Computed values

formula; symmetry; method; bulk modulus B_0 [GPa]
PdSr2Si3; P6/mmm; r2SCAN; 69
Ga4PdIrSc2; Amm2; r2SCAN; 126
IrRuS4; P21/c; r2SCAN; 179
InCuPt6; P4/mmm; r2SCAN; 230